Computed values

formula  space group  functional  remark  largest atomic moment [μB]  magnetisation [T]  size of the spin polarisation at Fermi level [%]
Ba2La3Zn4  #139  r2SCAN+rVV10  the magnetic order is undecided  0.14  0.02  11
VMnAu2  #99  r²SCAN  -  3.84  0.19  31